Calculated properties

ZrGaSe (P4/nmm), (100) surface, 7.3 Å film by PBEsol (remark: doubtful) -> density of states within about 0.2 eV of the Fermi energy 0.509 states/eV per atom
ZrNiCuAl (F-43m, #216) by HSE12s -> density of states within about 0.2 eV of the Fermi energy 0.288 states/eV per atom, average Fermi velocity 5.204 10⁵ m/s
RuZn4 (I4/m), (110) surface, 4.4 Å film by PBEsol -> density of states within about 0.2 eV of the Fermi energy 0.561 states/eV per atom
WHg2TlF6 (Immm), (010) surface, 7.8 Å film by OFR2 -> density of states within about 0.2 eV of the Fermi energy 1.507 states/eV per atom
NiAlGe(110) surface (F-43m, #216), 9.9 Å film by HSEsol (remark: doubtful) -> density of states within about 0.2 eV of the Fermi energy 0.236 states/eV per atom
LaY4 (R-3m), (10-11) surface, 9.2 Å film by HSE06 -> density of states within about 0.2 eV of the Fermi energy 1.502 states/eV per atom
Ir<sub>6</sub>Zn<sub>5</sub>Ge(010) surface (Cmmm, #65), 19.1 Å film by r2SCAN+SOC -> density of states within about 0.2 eV of the Fermi energy 0.466 states/eV per atom
MgNi4As2 (P42/mnm), (001) surface, 3.7 Å film by r²SCAN -> density of states within about 0.2 eV of the Fermi energy 0.928 states/eV per atom